Simulation summary

| formula | space group | case | theory | remark | result |
|---|---|---|---|---|---|
| ZrSc3 | No. 187 | - | PBEsol | doubtful | phonon-limited resistivity at 300 K 87.8 μΩ cm |
| W4Nb2TaAg | No. 12 | - | PET-OMat-S (machine-learned potential) | - | shear modulus (Hill average) 72.54 GPa; Young's modulus (Hill average) 196.2 GPa; Poisson's ratio (Hill average) 0.352; longitudinal speed of sound in a polycrystal 4.645 km/s; transverse speed of sound in a polycrystal 2.217 km/s; elastic Debye temperature 288.6 K |
| Pd2Pt4Mg2B | No. 139 | - | vdW-DF2 | - | density of states within about 0.2 eV of the Fermi level 0.488 states/eV per atom |
| InRuSr2O6 | No. 225 | using the Sr2RuAlO6 cell parameters | HSE12s | - | calculated band gap 2.85 eV |
| Al2GaPAs2 | No. 71 | - | vdW-DF3-opt2 | - | density of states within about 0.2 eV of the Fermi level 0.422 states/eV per atom |
| HgSrF4 | No. 123 | - | HSE06 | - | calculated smallest direct gap 4.319 eV; median energy of the optical transitions 14.45 eV |
| Cd2MgS3 | No. 71 | - | r2SCAN | - | energy of formation -1.05 eV/atom |
| AlMo7 | P4/mmm | - | SCAN+rVV10 | - | density of states within about 0.2 eV of the Fermi level 0.723 states/eV per atom |
| InGeCrF6 | P3 | -1.5% uniaxial strain along [11-20] | HSE06 | - | net moment 0.33 μB/atom |
| SnAg2GeBr6 | No. 146 | -1.5% axial strain in the [0001] direction | r2SCAN | - | calculated smallest direct gap 2.946 eV |
| W2Nb | Cmmm | - | HSE06 | without LO-TO splitting | top optical phonon 259 cm-1 |
| ZnNiRuHf | No. 47 | - | r2SCAN | - | energy of formation -0.46 eV/atom |
| Cu8Co | No. 139 | - | EAM (force field) | - | volume 11.8 Å³/atom |
| YLaSbTe | No. 160 | - | PBEsol | - | resistivity times mean free path, ρλ (mean over directions) 20.30 10⁻¹⁶ Ω m²; resistivity times mean free path, ρλ (in the basal plane) 20.98 10⁻¹⁶ Ω m²; resistivity times mean free path, ρλ (along c) 19.07 10⁻¹⁶ Ω m²; Poisson's ratio (Hill average) 0.276; longitudinal speed of sound in a polycrystal 4.068 km/s; transverse speed of sound in a polycrystal 2.264 km/s |
| CoZn2Al6 | P-62m | - | BEEF-vdW | - | volume 15.3 Å³/atom |
| Cu3Pt | No. 139 | - | r2SCAN | without LO-TO splitting | top optical phonon 234 cm-1 |